With r2SCAN meta-GGA, we obtain for a scandium-for-tantalum substitution (4-fold site) in ordered TaWS3.5Te0.5 in P1 (sublattice concentration 1/4) a density of states within about 0.4 eV of the Fermi energy of 0.416 states/eV per atom.

Calculations on the (111) surface of Mg2RuH6 in Fm-3m (15.2 Å film) with vdW-DF-C09 yield a valence band maximum below the vacuum level of 5.3 eV.

Calculations on RbCl2 in I4/mmm with r2SCAN meta-GGA yield a formation energy per atom of -1.5 eV atom⁻¹.

Calculations on the (11-20) surface plane of B5PAs3Sb in R3m (slab thickness = 6.8 Å) with r2SCAN meta-GGA yield a surface energy σ of 1.4 J/m².

With r2SCAN meta-GGA, we obtain for a platinum-for-gold substitution in Zn5AuSr2 in P2_1/m (sublattice concentration 1/4) a ΔE_sub of -0.3 eV.

Calculations on the (001) surface plane of In2PdSc in Cmcm (slab thickness = 10.9 Å) with HSE12s (remark: doubtful: it includes the strain energy of another functional's geometry) yield a surface energy σ of 1.4 J/m².

Calculations on ordered PbS0.25Te0.625Se0.125 in P2/m with HSE06 hybrid DFT yield an average distance between Se and its 6 nearest neighbours of 3.121 angstrom and an average distance between Te and its 6 nearest neighbours of 3.232 angstrom.

With WC, we obtain for the (010) surface of PbSnS2 in C2/m (16.4 Å film) (remark: doubtful: it includes the strain energy of another functional's geometry) a surface energy σ of 0.6 J/m².

With PET-OMAD-S (machine-learned potential), we obtain for Y5RhAu4 in P4/mmm a formation energy per atom of -0.9 eV atom⁻¹.

Calculations on SnAu7Ba2 in P-4m2 with r2SCAN meta-GGA yield a lattice parameter a of 4.588 angstrom and a lattice parameter c of 11.80 angstrom.

With r2SCAN meta-GGA, we obtain for the (11-20) surface plane of Ga2InB2Sb5 in R3m (slab thickness = 4.1 Å) a mean nearest-neighbour distance of 2.385 angstrom, a film thickness (nucleus to nucleus) of 3.163 angstrom and a minimum interatomic distance of 2.188 angstrom.

With r2SCAN+SOC, we obtain for In3PtIr2Mg3 in P-62m a density of states within about 0.4 eV of the Fermi energy of 0.410 states/eV per atom.

With r2SCAN meta-GGA, we obtain for a slab model of the (10-10) surface of Sn4CuAuPd2 (around 11 angstroms thick, outermost tin swapped out for lead) a density of states within about 0.2 eV of the Fermi energy of 0.461 states/eV per atom.

With r2SCAN+D3(BJ), we obtain for a sheet of Sc2Bi2Sb2Te9 in Cm (1 layer) a formation energy per atom of -0.5 eV atom⁻¹.

With r2SCAN meta-GGA, we obtain for Ir2TaZr in P4/mmm a density of states within about 0.2 eV of the Fermi energy of 0.730 states/eV per atom and a mean Fermi velocity ⟨vF⟩ of 4.079 10⁵ m/s.

Calculations on neutral interstitial hydrogen in Pd3ScMg2 in P4/mmm (24-atom supercell) with MS-B86bl yield a density of states within about 0.4 eV of the Fermi energy of 0.418 states/eV per atom.